Computed values

Compound & Symmetry & System & Functional & Remark & Result \\
\hline
DyMg3 & P63/mmc & - & PBE & - & shear modulus G 18 GPa; modulus of elasticity in tension 47 GPa \\
cubic Na$_3$SbSe$_4$ & I$\bar{4}$3m, #217 & - & HSE06 & - & calculated band-gap energy 1.99 eV \\
PdNiK$_2$F$_6$ & Fm$\bar{3}$m, #225 & - & r2SCAN & - & total magnetic moment per atom 0.00 μB/atom \\
ScSr$_4$SbS$_4$ & I4/m, #87 & - & vdW-DF3-opt2 & - & crystallographic density D$_x$ 4.01 g/cm3; energy relative to competing phases 114 meV atom⁻¹ \\
LiOH·H2O & P2 & compare: structure & PBE against the same structure & - & ΔE$_{PBE}$ relative to the trial's reported lower-energy structure 122 meV atom⁻¹ \\
LaGeBr & P$\bar{3}$m1, #164 & - & vdW-DF-cx & - & total magnetic moment per atom 0.00 μB/atom \\
ThFeGe & I41md & - & r2SCAN & - & ΔE$_f$ -0.42 eV atom⁻¹ \\
RbScCl3 & Pnma & - & r2SCAN & - & crystallographic density D$_x$ 2.90 g/cm3; cohesive energy E$_c$ 3.94 eV atom⁻¹; total density of states (TDOS) at E$_F$ 0.11 per eV per atom \\
Tl2CuVCl6 & P-3m1 & - & r²SCAN+U+rVV10 & the magnetic order is undecided & maximum on-site magnetic moment 1.80 μB; J$_s$ 0.10 T; E(lowest non-FM order) − E(FM) 0.0 meV per magnetic atom \\
NbScRa$_2$O$_6$ & Cmm2, #35 & - & r2SCAN & - & cell volume per atom 14.7 Å^3/atom \\
Al(CO3)(OH) & P21 & - & HSE06 & - & calculated band-gap energy 7.42 eV \\
IrCaBaH$_5$ & P4/nmm, #129 & - & HSE06 & - & calculated E$_g$^dir 1.00 eV \\